Ir in Fm-3m, jump of one solute In atom into a neighboring Ir vacancy, 2.72 Å jump with fractional vector 0, 0.5, 0.5
functional: r2SCAN
remark: not checked against measurements
saddle-point energy relative to the initial state: 0.72 eV

amorphous mixed oxide of indium, gallium and zinc in the atomic proportions 2:1:3, Zn atom (bonded to 4 O at 1.92 to 2.14 Å), melt-quench model no. 1, without defects
functional: r²SCAN with semicore states
remark: such values missed their lab check; a learned potential made the glass
⁶⁷Zn NQCC (C_Q): 24.6 MHz